Simulation summary

Formula & Space group & Method & Result \\
\hline
tetragonal K$_{2}$MnVO$_{4}$ & I$\bar{4}$ & r2SCAN & mean atomic volume 15.7 Å^3/atom \\
orthorhombic Cs$_{4}$Fe$_{3}$F$_{10}$ & Cmce & r2SCAN+U & E$_{f}$ -2.78 eV/atom \\